Compound & Space group & System & Theory & Remark & Result \\
\hline
zinc-blende gallium arsenide & - & Ir substituting for Ga (IrGa), charge +1, spin 1/2, about C3v symmetry, nucleus: As with 4 Ga at 2.45 to 2.46 Å, 6.14 Å from the atom with the most spin, mean of 3 alike & DD-PBE0 on HSE06 geometries & sensitive to the k-mesh; the isotropic part lacks core polarization & isotropic part of the ⁷⁵As hyperfine interaction 46.6 MHz; axial hyperfine interaction parameter b for ⁷⁵As (where A∥ = a + 2b) 5.38 MHz \\
4H-silicon carbide & No. 186 & Be-Sc pair (BeSi–ScSi), in its lowest form at each charge & HSEsol & not checked against measurements & min eig(P$_{ij}$), elastic dipole tensor, q = -1, E$_{F}$ − E$_{VBM}$ = 0 (positive for expansion) -15.5 eV; intermediate principal value of the elastic dipole tensor (positive = expansive) for charge state -1, Fermi level at the VBM 10.6 eV; most positive principal value of the elastic dipole tensor for charge state -1, Fermi level pinned at the VBM (positive for an expansive defect) 18.7 eV \\
amorphous HfSiO4 & - & reaction Si-O + H2S → Si-SH + H-O of one molecule with one Si-O bond, at one 1.61 Å bond picked for a low transition state and for a low product, with the attacked Si bonded to 4 O, and the leaving O to 1 Si and 1 Hf at an angle of 137° to the bond & rev-vdW-DF2 on r2SCAN+rVV10 geometries & not checked against measurements; a learned potential made the glass; other bonds change too; the search is unsure in glasses with a metal & energy of the pre-reaction complex relative to the gas-phase molecule and the bare glass -0.48 eV \\
Cl_O in amorphous Ga-Zn oxide (Ga:Zn = 5:1) & - & - & DFT (r2SCAN) & a learned potential made the glass; not checked against measurements & standard deviation over sites of the Fermi level, counted upwards from the conduction band minimum, at which the ion takes two electrons and parts into a neutral O vacancy and a distant ion (charge +1) 0.34 eV \\
α-quartz SiO$_{2}$(10$\bar{1}$0) with 7.6 vicinal silanols per nm² & - & etch step (*O)Si(OH)3 + H2O(g) → *OH + Si(OH)4(g) (H2O breaking the last Si-O back bond, with a neighbouring group of the surface as the proton's relay; once the site has reacted with 2 H2O), 1.31 nm² cell & r2SCAN+rVV10 & not checked against measurements & E$_{ads}$ = E(surface + reactant) − E(surface) − E(reactant) -0.82 eV; overall reaction energy (isolated reactants to isolated products) 0.84 eV; reaction energy from separated reactants to separated products at the most favorable site found 0.78 eV; final-state energy relative to the separated reactants (products still adsorbed) -0.32 eV; energy required to desorb the volatile reaction product 1.16 eV \\
wurtzite Zn$_{0.67}$Mg$_{0.33}$O with 8.33% of the anions replaced by S & - & stress-free, one quasi-random Zn32Mg16O44S4 cell & DFT (r2SCAN) & not checked against measurements & squared thickness-mode coupling factor k_t² 10.4 % \\
reaction Ni(CH2CHCH2)2(g) + 3 [Al(CH3)2Cl]2(g) → NiAl(s) + 2 Al(CH2CHCH2)(CH3)2(g) + 3 Al(CH3)Cl2(g) + 5 CH3(g) & - & - & RPBE//rev-vdW-DF2 & this method missed its lab check, putting depositions too far uphill & electronic contribution to the reaction energy 9.93 eV; reaction free energy at 200 °C with each gas at 1 bar 4.78 eV; reaction free energy at 300 °C with each gas at 1 bar 3.84 eV; reaction free energy at 400 °C with each gas at 1 bar 2.91 eV \\
non-crystalline In-Zn oxide of metal composition In:Zn = 1:2 & - & In atom (with a share of the trapped electrons; neighbours O at 2.14, 2.15, 2.19 and 2.43 Å; nearest metal Zn at 2.61 Å; 1.64 Å from the defect) at an O vacancy (charge 0; the missing O was bonded to 1 In and 3 Zn; nearest metals Zn at 1.6 Å, In at 1.6 Å, Zn at 2.2 Å, Zn at 2.8 Å and In at 3.3 Å) & DFT (r2SCAN) & such values missed their lab check, which had only other elements; a learned potential made the glass; it may ionize in a larger cell & ¹¹⁵In C_Q -234 MHz; quadrupolar asymmetry 0.54 \\